Calculated properties

Q: What does r2SCAN+rVV10 give for La2Y2S3 (C2/m)?
A: The mean Bader charge on lanthanum atoms is 1.37 e, the mean Bader charge on yttrium atoms is 1.18 e and the mean Bader charge on sulfur atoms is -1.70 e.

Q: What does r2SCAN+rVV10 give for TlInI2 (Amm2)?
A: The me* is 0.27 m_0.

Q: What does DFT (r2SCAN) give for BaCaPt8B2 (P6/mmm)?
A: The Im ε_inter at ħω = 3 eV is 13 and the Im ε_inter at ħω = 5 eV is 4.7.

Q: What does DFT (r2SCAN) give for Y2Rh3Al9 (Cmcm)?
A: The average QTAIM atomic volume of Y is 15.5 Å3, the average QTAIM atomic volume of Rh is 34.1 Å3 and the average QTAIM atomic volume of Al is 10.9 Å3.

Q: What does DFT (r2SCAN) give for Pd12AlSb3 (P4/mmm)?
A: The average QTAIM atomic volume of Pd is 16.1 Å3, the average QTAIM atomic volume of Al is 7.9 Å3 and the average QTAIM atomic volume of Sb is 17.1 Å3.

Q: What does DFT (r2SCAN) give for Ru2GaB2 (I4/mmm)?
A: The spectral position of the reflectivity minimum is 390 nm and the reflectance at the dip is 42 %.

Q: What does DFT (r2SCAN) give for CoZn13 (C2/m)?
A: The lightness (L*) is 86, the CIELAB red-green coordinate a* is 0.00, the b* value is -2 and the CIELAB chroma C* is 2.

Task: estimate the hybrid DFT (HSE06) result for Pt3V2S8 (Pbam).
Answer: calculated electronic band gap 0.79 eV

Q: What does DFT (r2SCAN) give for YCu6O8 (Fm-3m)?
A: The Im ε_inter at ħω = 0.5 eV is 12, the Im ε_inter at ħω = 0.75 eV is 7.5, the Im ε_inter at ħω = 1 eV is 8.7, the Im ε_inter at ħω = 1.25 eV is 7.7, the Im ε_inter at ħω = 1.5 eV is 5.9 and the Im ε_inter at ħω = 2 eV is 4.7.

Q: What does DFT (r2SCAN) give for YSc4Se5 (Immm)?
A: The plasma frequency ωp is 5.54 eV, the RMS Fermi velocity is 6.47 ×10⁵ m/s, the resistivity–mean free path product (ρλ) is 10.8 ×10⁻¹⁶ Ω m², the smallest intraband plasma frequency is 5.30 eV, the maximum plasma energy ħω_p is 5.80 eV and the ρ × λ (best axis) is 9.95 ×10⁻¹⁶ Ω m².

Q: What does DFT (r2SCAN) give for Na2CeP2 (P-3m1)?
A: The average volume per atom is 23.8 Å³ per atom.

Q: What does DFT (r2SCAN) give for HfTiSbAs (P-6m2)?
A: The lightness (L*) is 74, the CIELAB red-green coordinate a* is -1, the b* value is 1 and the CIELAB chroma C* is 1.